1. gallium(III) nitride, Mn at the Ga position complexed with B at the Ga position (Mn(Ga)–B(Ga)), q = +1, S = 3/2, approximately C1 symmetry: DD-PBE0 on HSE06 geometries total boron spin population 0.02 electrons, total gallium spin population 0.09 electrons, total manganese spin population 3.04 electrons, total nitrogen spin population -0.15 electrons
2. h-boron nitride (space group #194), O at the N position complexed with Mg at the B position (O(N)–Mg(B)), S = 1/2 center of roughly Cs symmetry in charge state -1, lattice constants from experiment: PBEsol on HSE06 geometries total boron spin population 0.62 electrons, total magnesium spin population 0.15 electrons, total nitrogen spin population 0.19 electrons, total oxygen spin population 0.04 electrons
3. cubic diamond (carbon), Mg substitutional complexed with a B substitutional (Mg(C)–B(C)), q = 0, S = 1/2, approximate Cs symmetry: r²SCAN on HSE06 geometries total boron spin population 0.00 electrons, total carbon spin population 0.94 electrons, total magnesium spin population 0.06 electrons